Computed values

Q: What does B3LYP give for Sb3Te2S in P-3m1, trigonal?
A: The calculated gap between filled and empty levels is 0.032 eV.

Q: What does r²SCAN+D3(BJ)-ATM give for a neutral Mg vacancy in MgRh4Zn2In in P4/mmm (32-atom cell) (remark: doubtful)?
A: The density of states within about 0.4 eV of the Fermi level is 0.591 states/eV per atom.